binary-encounter-Bethe (BEB) theory on Hartree-Fock orbitals with an ωB97M-V threshold gives gaseous AgMe (name: methylsilver) (remark: not checked against measurements; Hartree-Fock's electronic state may differ from DFT's) a total ionisation cross section σ_ion for 70 eV electrons of 8.41 Å², a total ionisation cross section σ_ion for 100 eV electrons of 8.31 Å², a total ionisation cross section σ_ion for 200 eV electrons of 6.88 Å², a total ionisation cross section σ_ion for 500 eV electrons of 4.22 Å² and a total ionisation cross section σ_ion for 1000 eV electrons of 2.61 Å².
binary-encounter-Bethe (BEB) theory on Hartree-Fock orbitals with an ωB97M-V threshold predicts that gaseous SnCl(OEt) (name: chloro(ethoxo)tin) (remark: not checked against measurements) has a total ionisation cross section σ_ion for 70 eV electrons of 13.7 Å², a total ionisation cross section σ_ion for 100 eV electrons of 13.2 Å², a total ionisation cross section σ_ion for 200 eV electrons of 10.4 Å², a total ionisation cross section σ_ion for 500 eV electrons of 6.02 Å² and a total ionisation cross section σ_ion for 1000 eV electrons of 3.63 Å².